Simulation summary

1. Ca₅Ga (P4/mmm, No. 123), (110) slab, 7.9 Å thin film: r2SCAN mean distance to the nearest neighbour 3.482 Å, distance between the film's outermost nuclei 5.452 Å, shortest distance between two atoms 3.142 Å
2. Ti3Se (I-4), (110) surface, 14.2 Å film: r2SCAN mean distance to the nearest neighbour 2.567 Å, distance between the film's outermost nuclei 12.63 Å, shortest distance between two atoms 2.525 Å
3. Lu₂ZrO₅ (Cmcm, No. 63), (001) slab, 5.4 Å thin film: HSE06 mean distance to the nearest neighbour 2.047 Å, distance between the film's outermost nuclei 3.538 Å, shortest distance between two atoms 1.964 Å
4. PuIn (P4/mmm), (110) surface, 13.2 Å film: PBEsol mean distance to the nearest neighbour 3.084 Å, distance between the film's outermost nuclei 11.06 Å, shortest distance between two atoms 3.029 Å
5. BaMgAu, (101) film, about 12 Å thick (on the ordered crystal's own axes), with Si for the outermost Au: PBEsol mean distance to the nearest neighbour 2.903 Å, height between the outermost atoms 10.63 Å, distance from a replaced site to the nearest atom of the rest of the film 2.582 Å
6. La2PdGe2 (C2/m), (010) surface, 6.6 Å film: r2SCAN mean distance to the nearest neighbour 2.707 Å, distance between the film's outermost nuclei 4.604 Å, shortest distance between two atoms 2.465 Å
7. PtGeTe (Pca2₁, No. 29), (010) slab, 18.9 Å thin film: r2SCAN mean distance to the nearest neighbour 2.550 Å, distance between the film's outermost nuclei 17.40 Å, shortest distance between two atoms 2.467 Å
8. Ti₂NbAl₃ (P3̄m1, No. 164), (101̄0) slab, 7.8 Å thin film: PBEsol mean distance to the nearest neighbour 2.654 Å, distance between the film's outermost nuclei 6.655 Å, shortest distance between two atoms 2.612 Å
9. KInO₂ (P6₃/mmc, No. 194), (112̄0) slab, 5.0 Å thin film: HSE06 mean distance to the nearest neighbour 2.177 Å, distance between the film's outermost nuclei 4.146 Å, shortest distance between two atoms 1.989 Å
10. MgCdHgS₃ (Imm2, No. 44), (010) slab, 6.2 Å thin film: HSE06 mean distance to the nearest neighbour 2.454 Å, distance between the film's outermost nuclei 4.473 Å, shortest distance between two atoms 2.373 Å
11. Pd₄As (P4̄2₁c, No. 114), (001) slab, 11.3 Å thin film: r2SCAN mean distance to the nearest neighbour 2.434 Å, distance between the film's outermost nuclei 10.02 Å, shortest distance between two atoms 2.386 Å
12. TiRh4Al5 (P4/mmm), (110) surface, 4.2 Å film: r2SCAN mean distance to the nearest neighbour 2.529 Å, distance between the film's outermost nuclei 2.109 Å, shortest distance between two atoms 2.474 Å
13. Mn₂FeGe (F4̄3m, No. 216), (110) slab, 8.0 Å thin film: PBEsol (remark: doubtful) mean distance to the nearest neighbour 2.382 Å, distance between the film's outermost nuclei 6.310 Å, shortest distance between two atoms 2.338 Å
14. WMoS₃Se (Pmn2₁, No. 31), two-dimensional (2D) nanosheet, thickness of 2 layers: HSE06+D3 mean distance to the nearest neighbour 2.404 Å, height between the outermost atoms 9.637 Å, mean spacing of the layers 6.381 Å
15. MgRh2Bi4 (R-3m), (10-11) surface, 3.9 Å film: r2SCAN mean distance to the nearest neighbour 2.761 Å, distance between the film's outermost nuclei 2.098 Å, shortest distance between two atoms 2.719 Å
16. NiCuZnAl (F4̄3m, No. 216), (110) slab, 6.1 Å thin film: r2SCAN mean distance to the nearest neighbour 2.462 Å, distance between the film's outermost nuclei 4.260 Å, shortest distance between two atoms 2.401 Å
17. Au₆In₃Sb₂ (P2₁/c, No. 14), (010) slab, 11.3 Å thin film: r2SCAN mean distance to the nearest neighbour 2.755 Å, distance between the film's outermost nuclei 10.48 Å, shortest distance between two atoms 2.694 Å
18. Ta₅Cr (C2/m, No. 12), (100) slab, 9.7 Å thin film: r2SCAN mean distance to the nearest neighbour 2.662 Å, distance between the film's outermost nuclei 7.737 Å, shortest distance between two atoms 2.574 Å
19. Ta₄Ga₂C, film with its surfaces parallel to the (100) planes, roughly 7 angstroms thick, using the ordered phase's crystallographic axes, outermost tantalum atoms replaced by niobium: PBEsol mean distance to the nearest neighbour 2.263 Å, height between the outermost atoms 5.549 Å, distance from a replaced site to the nearest atom of the rest of the film 2.084 Å
20. Pd4Ag5 (I4/mmm), (001) surface, 6.0 Å film: r2SCAN mean distance to the nearest neighbour 2.797 Å, distance between the film's outermost nuclei 4.019 Å, shortest distance between two atoms 2.781 Å
21. Cu₂InSe₂S (Cc, No. 9), (010) slab, 17.6 Å thin film: r2SCAN mean distance to the nearest neighbour 2.331 Å, distance between the film's outermost nuclei 16.09 Å, shortest distance between two atoms 2.193 Å
22. Mg₂LaAu₄Zn (R3̄m, No. 166), (112̄0) slab, 9.0 Å thin film: r2SCAN mean distance to the nearest neighbour 2.760 Å, distance between the film's outermost nuclei 6.890 Å, shortest distance between two atoms 2.667 Å
23. HfNbIn (I4mm, No. 107), (110) slab, 22.6 Å thin film: r2SCAN mean distance to the nearest neighbour 2.922 Å, distance between the film's outermost nuclei 20.84 Å, shortest distance between two atoms 2.827 Å
24. HfNiGe₂ (P4/nmm, No. 129), (100) slab, 9.5 Å thin film: PBEsol mean distance to the nearest neighbour 2.505 Å, distance between the film's outermost nuclei 7.997 Å, shortest distance between two atoms 2.284 Å
25. Ti₃V, film with its surfaces parallel to the (110) planes, ~11 Å thick, outermost Ti replaced by Ta: PBEsol mean distance to the nearest neighbour 2.636 Å, height between the outermost atoms 9.052 Å, distance from a replaced site to the nearest atom of the rest of the film 2.617 Å
26. LaCO (C2/m, No. 12), (010) slab, 4.0 Å thin film: r2SCAN mean distance to the nearest neighbour 1.902 Å, distance between the film's outermost nuclei 2.044 Å, shortest distance between two atoms 1.255 Å
27. FeRhPd (P4/nmm, No. 129), (100) slab, 6.7 Å thin film: PBEsol mean distance to the nearest neighbour 2.500 Å, distance between the film's outermost nuclei 5.361 Å, shortest distance between two atoms 2.448 Å
28. SrRhGa₃ (I4mm, No. 107), (100) slab, 13.0 Å thin film: r2SCAN (remark: doubtful: the cell's symmetry or starting geometry may have kept it from a lower structure) mean distance to the nearest neighbour 2.621 Å, distance between the film's outermost nuclei 12.30 Å, shortest distance between two atoms 2.364 Å
29. Y₄SeS₂ (R3̄m, No. 166), (112̄0) slab, 7.7 Å thin film: r2SCAN mean distance to the nearest neighbour 2.686 Å, distance between the film's outermost nuclei 6.247 Å, shortest distance between two atoms 2.600 Å
30. BaAg₂SiSe₂Te₂ (Fmm2, No. 42), (110) slab, 14.5 Å thin film: HSE06 mean distance to the nearest neighbour 2.587 Å, distance between the film's outermost nuclei 14.53 Å, shortest distance between two atoms 2.265 Å
31. AgAs₂ (P2₁/c, No. 14), (100) slab, 11.7 Å thin film: PBEsol mean distance to the nearest neighbour 2.471 Å, distance between the film's outermost nuclei 9.180 Å, shortest distance between two atoms 2.442 Å
32. ScPt₂Zn (P6₃/mmc, No. 194), (101̄0) slab, 11.1 Å thin film: r2SCAN mean distance to the nearest neighbour 2.587 Å, distance between the film's outermost nuclei 9.675 Å, shortest distance between two atoms 2.500 Å